reaction AlF* → Al* + F* on Al-terminated γ-TiAl(110) by RPBE//rev-vdW-DF2 (remark: this method puts whole depositions too far uphill) → reaction energy (each species adsorbed separately) 0.95 eV
reactant complex of the gas-phase ligand exchange MoH2Cp2 + AlCl3 → MoHCp2Cl + AlHCl2, multiplicity = 1 by ωB97X-D3(BJ) → Mo-H distance (bond that the reaction breaks) 1.67 Å, Mo-H Mayer bond order (bond that the reaction breaks) 0.69, Al-Cl distance (bond that the reaction breaks) 2.14 Å, Al-Cl Mayer bond order (bond that the reaction breaks) 1.05, Mo-Cl distance (bond that the reaction forms) 3.99 Å, Mo-Cl Mayer bond order (bond that the reaction forms) 0.00
one Mo atom on free-standing monolayer h-BN with a single B vacancy, at 6% biaxial tension, at the transition state for passing through by r2SCAN+rVV10 → distance from the sheet's mid-plane 0.00 Å, Bader charge of Mo 1.53 e, Hirshfeld moment of Mo 2.43 μB, net spin moment 3 μB, shortest Mo-N distance 1.91 Å, deformation energy of the sheet 0.50 eV
α-cristobalite SiO<sub>2</sub>(101) surface with 4.9 single silanol groups/nm², reaction O-SiHMe2* + H → O-SiHMe(CH2)* + H2 (hydrogen abstraction by a radical; following O-H* + SiH2Me2 → O-SiHMe2* + H2; the grafted Si is bonded to one O of the surface), 1.63 nm² supercell by r2SCAN+rVV10 (remark: charges from the smooth valence density) → Bader charge of the reacting C atom at the transition state -0.81 e
0.5 ML O(3-fold hollow)/Mo(110)-(2×1), surface O atom (bonded to 3 Mo, and to Al of the adsorbate; 0.1 Å above the adsorbate-free surface's top heavy atom) beside intact adsorbed AlMe3, adsorbate coverage of 0.89 per nm² by r2SCAN on r2SCAN+rVV10 geometries (remark: at best metastable, as a reacted form is lower) → Bader charge of O (ground state) -1.34 e, Bader charge of O (with the core hole, counting its charge) -0.88 e
bare amorphous InGaZnO<sub>4</sub> substrate, Cl atom (bonded to Si, and to Zn of the surface) of intact adsorbed SiH2Cl2, adsorbate coverage of 0.86 per nm² by HSE06 ΔSCF on r2SCAN+rVV10 geometries (remark: not checked against measurements; one small patch, and a learned potential made the glass; at best metastable, as a reacted form is lower) → core-level Cl 2p3/2 binding-energy shift (relative to Cl bonded to Si in gaseous SiH2Cl2) 0.46 eV
reaction N(CH3)2* + NH3* → HN(CH3)2* + NH2* on Mo/N-terminated β-Mo2N(001) by harmonic transition-state theory on rev-vdW-DF2 (remark: this method missed its lab check on barriers; the program warned about an electronic state) → log10 of the forward rate constant in s⁻¹ (200 °C, per site at unit coverages) 11.6, log10 of the forward rate constant in s⁻¹ (300 °C, per site at unit coverages) 11.7, log10 of the forward rate constant in s⁻¹ (400 °C, per site at unit coverages) 11.7
CH<sub>3</sub>OH* dissociation to CH<sub>2</sub>OH* and H* on the PhEt-covered Ru(10-15) surface (1.8 PhEt/nm²), 1.69 nm² cell, PhEt: ethylbenzene by harmonic transition-state theory on rev-vdW-DF2 (remark: this method missed its lab check on clean surfaces' barriers; any barrier to entering the layer is left out) → log10 of the reaction probability per collision from the gas (300 °C, if the layer doesn't block it) -1.7
gaseous PhCHO⁺, doublet, cation of: benzaldehyde by ωB97X-D3(BJ) → Hirshfeld charge on the O atom -0.16 e, least positive Hirshfeld charge on one CH group 0.11 e, most positive Hirshfeld charge on one CH group 0.25 e, Hirshfeld charge on the C atom that bears no H 0.06 e, Hirshfeld spin population on the O atom 0.06, lowest Hirshfeld spin population on one CH group -0.01
bare (-111) surface of monoclinic ZrO<sub>2</sub>, etch step HF(g) → F (on 1 Zr) + H (on 1 O) (HF splitting its H-F bond, starting over Zr and O), 1.33 nm² surface cell by rev-vdW-DF2//r2SCAN+rVV10 (remark: not checked against measurements) → adsorption energy before reaction (negative if bound) -0.31 eV, reaction energy (from the separated reactants to the product) -1.87 eV
GaN, vacancy–fluorine complex (V<sub>Ga</sub>–F<sub>N</sub>), charge +1, spin 1, about Cs symmetry, nucleus: F with 3 Ga at 2.08 to 2.11 Å, part of the defect, 3.6 Å from the atom with the most spin by HSE (remark: the ground state is unsure; in a test radical the isotropic part was over 25% off the all-electron value) → isotropic ¹⁹F hyperfine coupling a -5.55 MHz, axial ¹⁹F hyperfine coupling b (A∥ = a + 2b) 1.11 MHz
wurtzite-structure ZnO with 33.3% of its cation sites occupied by Mg, (0001) film, -1% biaxial strain, Zn<sub>32</sub>Mg<sub>16</sub>O<sub>48</sub> SQS cell, homogeneous polarization switching via the h-BN-like structure by r2SCAN+rVV10 → spontaneous polarization (half the charge switched along c) 87.0 μC/cm², mean travel of the anions relative to the cations 1.275 Å, effective charge of an anion over its travel -1.98 e
clean CoSi<sub>2</sub>(111) surface with Si–Co–Si trilayer termination, N atom (in C6H16NSi; bonded to 2 C and Si, and to Si of the surface) of reacted SiH3(NiPr2) (split into C6H16NSi (on Co and Si) and H (on Co and Si)), adsorbate coverage of 0.91 per nm² by r2SCAN ΔSCF on r2SCAN+rVV10 geometries (remark: its lab check passed, but had no case like this; other products may be lower) → core-level N 1s binding energy (from the Fermi level, calibrated to one measured line) 398.37 eV
AlN(0001) with every outermost Al atom capped, 75% by NH<sub>2</sub> and 25% by NH<sub>3</sub>, reaction N-H* + MoCl5 → N-MoCl4* + HCl, 1.00 nm² supercell by optB88-vdW//r2SCAN+rVV10 (remark: not checked against measurements; other bonds change too; the polar slab has an unscreened field) → reaction energy (from the separated reactants to the adsorbed products) -2.16 eV, reaction energy (from the separated reactants to the separated products) -1.69 eV, desorption energy of the gaseous product 0.47 eV
W(110)–monoclinic HfO<sub>2</sub>(010)–W(110) junction with O added at an areal density of 5.6 nm⁻², O atom (bonded to 3 W at 2.21 to 2.40 Å and 2 Hf at 2.29 to 2.36 Å; 1.5 Å into the monoclinic HfO2(010) from the electrode's outer plane) in a stack by LAK ΔSCF on r2SCAN geometries (remark: atoms' shifts narrowly missed their lab check; one small model of the interface; the oxide's binding energies are probably too high) → core-level O 1s binding energy (from the Fermi level, calibrated to one measured line) 531.16 eV
initially bare Cu(100), after adsorbing 11.8 N per nm², reaction NH3(g) → N(surface) + 3/2 H2(g), 1.01 nm² cell by RPBE//r2SCAN+rVV10 (remark: r2SCAN+rVV10 missed its lab check; the slab may be too thin) → mean reaction energy (from zero up to this coverage) 2.22 eV
perovskite SrTiO3, (111) film clamped to the lattice of SrRuO3, space group Cc, pseudocubic axes a ≤ b ≤ c, single domain at 0 K and fixed strain by r2SCAN+rVV10 with PBEsol's Born charges and ε∞ (remark: this method missed its lab check; functionals disagree on whether it's polar; seems to include a switch that may be irreversible; the cell is polar, so this may be a frozen ferroelectric's response; r2SCAN+rVV10 missed a lab check of how strain shifts anatase's soft mode; omits the quantum motion that keeps real SrTiO3 non-polar) → polarization induced by 1 MV/cm (normal to the film, in the softer sense) 43.85 μC/cm², energy density stored at 1 MV/cm (normal to the film, in the softer sense) 4.73 J/cm³
Si (Fd-3m), cleavage through a sheet of Ge on Si sites in the (111) plane, 1.95 Ge per nm² or 1 per 4 primitive cells of the plane, neutral cell, cut between atomic planes 2.36 Å apart, with Ge on the relaxed surface after cleaving by r²SCAN (remark: may depend on the slab's thickness; on a k-mesh that may miss the band edges) → theoretical band gap of the slab (with its surface states) 0.33 eV
surface-bound CH<sub>3</sub>CHCHC on aluminum-terminated RuAl(100) by rev-vdW-DF2 (remark: this method missed its lab check) → formation energy (against CH4(g) and H2(g)) 4.22 eV
full-Heusler Ni2HfSn (Fm-3m), r2SCAN structure by HSE → mean Fermi velocity 6.16 ×10⁵ m/s
antipolar orthorhombic (Pbca) ZrO2 with Ti on 6.25% of the cation sites, clamped to the polar phase's (111) plane at -3% biaxial strain, in its own lowest orientation, one quasi-random Zr30Ti2O64 cell by HSE06 on r2SCAN+rVV10 geometries (remark: not checked against measurements) → theoretical band gap (counting any defect levels) 4.77 eV
solid Cu(tfac)2, molecular solid crystallizing in P-1, primitive cell containing 1 formula unit by rev-vdW-DF2 → mean Cu-O bond length 1.935 Å, shortest intermolecular F-H contact 2.40 Å, shortest intermolecular O-H contact 2.48 Å, shortest intermolecular F-C contact 3.13 Å, shortest intermolecular Cu-C contact 3.22 Å
NiSi (Pnma), antisite disorder, long-range order parameter 0.50, where 1 is ordered and 0 random by GGA-PBEsol (remark: the lattice partly rebuilt itself on relaxing; a cell changed shape, which a film might not allow) → density 6.00 g/cm³, volume change from the perfect crystal with as many sites (uncertain by 0.5 points or more) 1.5 %
the gas-phase dissociation WOCl2 → WOCl + Cl by PBE0-D3(BJ)//ωB97X-D3(BJ) (remark: not checked against measurements; a ground state's spin is unsure) → bond dissociation energy at 0 K 4.64 eV